Compound  Symmetry  System  experimental value  Functional  Remark  Result
Cs2PuCl6  P-3m1  -  formation enthalpy = -466.9 kcal/mol (298 K, solution calorimetry)  TM  doubtful: it includes the strain energy of another functional's geometry  formation energy -2.13 eV per atom
triclinic BiSb<sub>3</sub>P<sub>4</sub>Se<sub>4</sub>  P1  -  -  r2SCAN+D3(BJ)  -  electron effective mass 0.38 electron masses
rhombohedral ordered Sr<sub>0.5</sub>Ca<sub>0.5</sub>O  R-3m  -  -  vdW-DF-C09  -  elastic constant C13 65.23 GPa; elastic constant C33 201.9 GPa; elastic constant C44 80.83 GPa; Poisson's ratio (Hill average) 0.226; longitudinal speed of sound in a polycrystal 6.889 km/s; transverse speed of sound in a polycrystal 4.098 km/s
trigonal ordered Mg<sub>0.25</sub>Cd<sub>0.75</sub>S  P3m1  -  -  HSE06  -  volume 24.8 Å³ per atom
BaHfAs2O8  C2/m  at 4 GPa  -  r2SCAN  -  calculated band gap 4.85 eV
tetragonal ZnY<sub>4</sub>Ge<sub>3</sub>  P4/mmm  -  -  PBEsol  -  volume 21.7 Å³ per atom
tetragonal AlAgGeSe<sub>4</sub>  I-4  -  -  WC  -  volume 24.8 Å³ per atom
trigonal Zn<sub>2</sub>KCsP<sub>2</sub>  P-3m1  -  -  PET-OMat-S (machine-learned potential)  -  elastic constant C44 12.94 GPa; Poisson's ratio (Hill average) 0.232; longitudinal speed of sound in a polycrystal 4.199 km/s; transverse speed of sound in a polycrystal 2.481 km/s; elastic Debye temperature 272.6 K
orthorhombic PtIrSr<sub>2</sub>N<sub>2</sub>  Pmmm  -  -  PBEsol  -  density of states within about 0.2 eV of the Fermi level 0.288 states/eV per atom; shear modulus (Hill average) 54.77 GPa; Young's modulus (Hill average) 141.9 GPa; Drude plasma energy (mean over directions) 5.132 eV; resistivity times mean free path, ρλ (mean over directions) 15.20 10⁻¹⁶ Ω m²; Poisson's ratio (Hill average) 0.296
tetragonal AlCoCaSi<sub>2</sub>  I-4m2  -  -  PBEsol  -  formation energy -0.49 eV per atom
trigonal HgMg<sub>3</sub>Se<sub>2</sub>Te<sub>2</sub>  P3m1  keeping the Cd<sub>3</sub>HgSe<sub>2</sub>Te<sub>2</sub> lattice  -  r2SCAN  -  mean distance to the nearest neighbour 2.708 Å; mean distance from the Mg site to its 4 nearest neighbours 2.741 Å
rhombohedral ordered In<sub>0.8</sub>Al<sub>0.2</sub>As  R3m  -  -  PBEsol  -  elastic constant C44 24.86 GPa; Poisson's ratio (Hill average) 0.291; Vickers hardness (empirical estimate) 4.250 GPa; longitudinal speed of sound in a polycrystal 4.255 km/s; transverse speed of sound in a polycrystal 2.309 km/s; elastic Debye temperature 255.4 K